Simulation summary

| Compound | Case | Method | Remark | Result |
|---|---|---|---|---|
| Mn-for-Al substitution at the Σ7 (321)[-111] STGB of CsCl-type RuAl | A = 1.00 nm² per solute | RPBE | not checked against measurements | Rice-Wang change in cleavage work per impurity atom (negative when embrittling), impurity at its minimum-energy site on either cleaved surface 0.20 eV |
| Co at the Mo(110)/bilayer graphene coincidence interface | area per solute 1.12 nm², commensurate at 16:22 surface cells, twist angle of 6.2°, in-plane strains of -0.1% and -2.6% in the graphene | rev-vdW-DF2 | the same calculation in r2SCAN missed its lab check; an idealized interface, with no sites tried inside the graphene | change in work of separation per solute atom (Rice-Wang model, solute left on the graphene surface, negative for embrittlement) 4.16 eV |
| Mn substituting for Si at the coincidence interface of Si-terminated CoSi2(111) with N-terminated WC-type TaN(0001) | one solute atom per 0.86 nm², matched at 7:12 surface cells, rotated by 10.9°, TaN strained by -2.2% and -2.2% | RPBE | the same calculation in r2SCAN missed its lab check; an idealized interface, with no sites tried inside the TaN; a lower structure may exist; the clean interface may be only metastable; the conductor would break within itself first; the fracture surfaces are metastable | Rice-Wang change in work of separation per solute atom, solute on the TaN fracture surface (negative if embrittling) 0.16 eV |
| Zn at the coincidence interface of Rh(111) with cubic (3C) SiC(111) terminated by Si | solute coverage 1 atom per 0.75 nm², 4:3 coincidence cell, 30° rotation, SiC strained 0.7% and 0.7% | r2SCAN | this method missed its lab check; an idealized interface, with no sites tried inside the SiC; the conductor would break within itself first; includes a transfer of charge that parted faces wouldn't have | Rice-Wang change in work of separation per solute atom, solute on the SiC fracture surface (negative if embrittling) 0.14 eV; change in Griffith work of interfacial separation due to the solute, per unit area, solute on the SiC free surface after cleavage 0.03 J/m^2 |
| Ge segregant at the O-terminated Mo(110)/SiO2(0001) coincidence interface (SiO2 as α-quartz) | solute coverage 1 atom per 1.19 nm², 17:6 coincidence cell, 4.7° rotation, SiO2 strained -0.9% and -4.3% | r2SCAN | this method missed its lab check; an idealized interface, with no sites tried inside the SiO2; the partner has distorted; the conductor would break within itself first; the fracture surfaces are metastable; the bare oxygen-rich face may have a lower form | Rice-Wang change in work of separation per solute atom, solute on the Mo fracture surface (negative if embrittling) -2.31 eV; ΔW_sep (solute on the Mo fracture surface) -0.31 J/m^2 |
| In at the coherent interface of Cu(111) with two sheets of h-BN | one solute atom per 0.66 nm², matched at 1:1 surface cells, rotated by 0°, BN strained by 0.7% and 0.7% | r2SCAN+rVV10 | the same calculation in r2SCAN missed its lab check; an idealized interface, with no sites tried inside the BN | Rice-Wang change in work of separation per solute atom, solute on the Cu fracture surface (negative if embrittling) -0.37 eV; ΔW_sep (solute on the Cu fracture surface) -0.09 J/m^2 |
| P at the Σ9 (111)/(-1-15)[1-10] asymmetric tilt grain boundary in fcc Cu | one solute atom per 1.00 nm² | RPBE | only its sign in r2SCAN was checked against measurements | Rice-Wang change in cleavage work per impurity atom (negative when embrittling), impurity at its minimum-energy site on either cleaved surface -0.58 eV |
| atom of manganese replacing aluminum at the coincidence interface joining the (110) face of RuAl to the (0001) face of titanium | A = 1.26 nm² per solute, coincidence lattice of 10:18 surface meshes, azimuthal rotation 5.3°, Ti strained by -2.2% and -4.2% | PBEsol | the same calculation in r2SCAN missed its lab check; an idealized interface, with no sites tried inside the Ti; a lower structure may exist; a lower, rearranged form isn't counted; the conductor would break within itself first | Rice-Wang change in work of separation per solute atom, solute on the RuAl fracture surface (negative if embrittling) -0.12 eV |
| Cu on the Mo site at the tetragonal MoSi2(110)‖β-Si3N4(0001) coincidence interface | solute coverage 1 atom per 0.53 nm², 3:1 coincidence cell, 29.9° rotation, Si3N4 strained 3.1% and 2.8% | RPBE | the same calculation in r2SCAN missed its lab check; an idealized interface, with no sites tried inside the Si3N4; the fracture surfaces are metastable | Rice-Wang change in work of separation per solute atom, solute on the MoSi2 fracture surface (negative if embrittling) 0.37 eV |
| carbon at the coincidence-lattice interface of iridium (111) with the (0001) face of β-phase Si3N4 | solute coverage 1 atom per 1.60 nm², 25:3 coincidence cell, 30° rotation, Si3N4 strained 3.2% and 3.2% | RPBE | the same calculation in r2SCAN missed its lab check; an idealized interface, with no sites tried inside the Si3N4; may include a gain of the host's own; the fracture surfaces are metastable | Rice-Wang change in work of separation per solute atom, solute on the Ir fracture surface (negative if embrittling) 0.73 eV |
| Zn at the Σ9 (114)[1-10] symmetric tilt grain boundary in fcc Rh | one solute atom per 1.23 nm² | PBEsol | only its sign in r2SCAN was checked against measurements; the fracture surfaces are metastable | Rice-Wang change in cleavage work per impurity atom (negative when embrittling), impurity at its minimum-energy site on either cleaved surface -0.68 eV |
| Ge at the W Σ3 (112) symmetric tilt GB with [1-10] tilt axis (bcc) | A = 0.74 nm² per solute | r2SCAN | only its sign was checked against measurements | Rice-Wang change in cleavage work per impurity atom (negative when embrittling), impurity at its minimum-energy site on either cleaved surface -2.35 eV; change in work of separation per unit area (solute at its most stable site on either fracture surface) -0.51 J/m^2 |
| substitutional Ru on an Si site at the coincidence interface between tetragonal MoSi2(110) and Si-terminated cubic 3C-SiC(111) | solute coverage 1 atom per 0.71 nm², 4:9 coincidence cell, 0.1° rotation, SiC strained -2% and -2.3% | r2SCAN | this method missed its lab check; an idealized interface, with no sites tried inside the SiC; may not be fully relaxed; includes a transfer of charge that parted faces wouldn't have | Rice-Wang change in work of separation per solute atom, solute on the SiC fracture surface (negative if embrittling) 0.88 eV; change in Griffith work of interfacial separation due to the solute, per unit area, solute on the SiC free surface after cleavage 0.20 J/m^2 |
| Bi at the Σ13 symmetric tilt grain boundary of bcc Mo with boundary plane (510) and tilt axis [001] | A = 0.76 nm² per solute | r2SCAN | only its sign was checked against measurements | Δ(2γ_int) per solute atom in the Rice-Wang model, solute in the as-cleaved position (negative = embrittling) -2.63 eV; change in work of separation per unit area (solute left in its as-cleaved position) -0.55 J/m^2 |
| MoSi2 (C11b) (211) twin boundary with W on Si sites | A = 0.85 nm² per solute | PBEsol | not checked against measurements | Rice-Wang change in cleavage work per impurity atom (negative when embrittling), impurity at its minimum-energy site on either cleaved surface 0.44 eV |
| germanium at the Σ7 (0001) twist grain boundary in hexagonal close-packed ruthenium | A = 1.33 nm² per solute | PBEsol | only its sign in r2SCAN was checked against measurements | Rice-Wang change in cleavage work per impurity atom (negative when embrittling), impurity at its minimum-energy site on either cleaved surface -1.00 eV |
| Mo at the coincidence interface of Ru(0001) with two sheets of graphene | one solute atom per 0.82 nm², matched at 13:16 surface cells, rotated by 13.9°, graphene strained by -1% and -1% | r2SCAN+rVV10 | the same calculation in r2SCAN missed its lab check; an idealized interface, with no sites tried inside the graphene | change in work of separation per solute atom (Rice-Wang model, solute left on the graphene surface, negative for embrittlement) 6.23 eV; change in the work of separation per unit interface area, solute segregated to the graphene fracture surface 1.22 J/m^2 |
| Cl impurity at the Σ5 (210)[001] symmetric tilt grain boundary in face-centered cubic Au | A = 0.76 nm² per solute | RPBE | only its sign in r2SCAN was checked against measurements | Δ(2γ_int) per solute atom in the Rice-Wang model, solute in the as-cleaved position (negative = embrittling) -1.28 eV |
| interstitial F at the Σ5 (310)[001] symmetric tilt grain boundary in fluorite NiSi2 | one solute atom per 0.92 nm² | RPBE | not checked against measurements; the fracture surfaces are metastable; the cut leaves faces that lie above the crystal's plain ones | Rice-Wang change in cleavage work per impurity atom (negative when embrittling), impurity at its minimum-energy site on either cleaved surface -1.74 eV |
| interstitial H at the metastable form of the coincidence interface of C54 TiSi2(001) with N-terminated wurtzite AlN(000-1) | 1 solute per 0.79 nm², 4:9 surface-cell coincidence, twist 0.1°, AlN strain 2.5% and 1.9%, axes set so that a < b < c | RPBE | the same calculation in r2SCAN missed its lab check; an idealized interface, with no sites tried inside the AlN; the clean interface may be only metastable; the conductor would break within itself first; the fracture surfaces are metastable | Rice-Wang change in work of separation per solute atom, solute on the TiSi2 fracture surface (negative if embrittling) -0.33 eV |
| B substituting for Si at the coincidence interface of tetragonal MoSi2(110) with Ru(0001) | one solute atom per 1.24 nm², matched at 7:19 surface cells, rotated by 4.2°, Ru strained by 1.6% and 1.3% | r2SCAN | this method missed its lab check; an idealized interface, with no sites tried inside the Ru; the conductor would break within itself first | Rice-Wang change in work of separation per solute atom, solute on the Ru fracture surface (negative if embrittling) -0.13 eV; ΔW_sep (solute on the Ru fracture surface) -0.02 J/m^2 |
| Cl substituting for Si at the coincidence interface of B20 CoSi(001) with two sheets of graphene | area per solute 0.77 nm², commensurate at 4:15 surface cells, twist angle of 15°, in-plane strains of 0.8% and -3% in the graphene | rev-vdW-DF2 | the same calculation in r2SCAN missed its lab check; an idealized interface, with no sites tried inside the graphene; the interface was relaxed in a higher electronic state | Rice-Wang change in work of separation per solute atom, solute on the CoSi fracture surface (negative if embrittling) -0.58 eV |
| atom of tungsten replacing scandium at the coincidence interface joining the (111) face of Al3Sc to the (0001) face of ruthenium | A = 0.87 nm² per solute, coincidence lattice of 3:13 surface meshes, azimuthal rotation 16.1°, Ru strained by 2.7% and 2.7% | r2SCAN | this method missed its lab check; an idealized interface, with no sites tried inside the Ru; the conductor would break within itself first | Rice-Wang change in work of separation per solute atom, solute on the Al3Sc fracture surface (negative if embrittling) 0.12 eV; change in Griffith work of interfacial separation due to the solute, per unit area, solute on the Al3Sc free surface after cleavage 0.02 J/m^2 |
| Mg segregated to the coincidence interface between Ru(0001) and O-terminated alpha-quartz SiO2(0001) | solute coverage 1 atom per 0.82 nm², 13:4 coincidence cell, 13.9° rotation, SiO2 strained -0.9% and -0.9% | PBEsol | the same calculation in r2SCAN missed its lab check; an idealized interface, with no sites tried inside the SiO2; a lower, rearranged form isn't counted; the fracture surfaces are metastable; the bare oxygen-rich face may have a lower form | Rice-Wang change in work of separation per solute atom, solute on the Ru fracture surface (negative if embrittling) 1.53 eV |